monoclinic Rb$_2$CaZn$_2$SeS$_3$ in Cm, no. 8 / r2SCAN+D4 / mean electron effective mass: 0.29 electron masses
monoclinic Ca$_2$MoO$_5$ in C2, no. 5 / DFT-LDA (remark: doubtful) / mean electron effective mass: 6.86 electron masses